| formula | system | functional | average Sb-Cl bond distance [Å] | average Sb-N bond distance [Å] | average Si-N bond distance [Å] | average Si-C bond distance [Å] | shortest intermolecular antimony–chlorine contact distance [Å] | shortest intermolecular chlorine–hydrogen contact distance [Å] |
|---|---|---|---|---|---|---|---|---|
| solid C6H18Cl2NSbSi2 (SMILES C[Si](C)(C)[N]([Sb]([Cl])[Cl])[Si](C)(C)C) | crystalline molecular solid, P-1 symmetry, primitive-cell Z = 4 | rev-vdW-DF2 | 2.467 | 2.024 | 1.784 | 1.880 | 3.20 | 2.59 |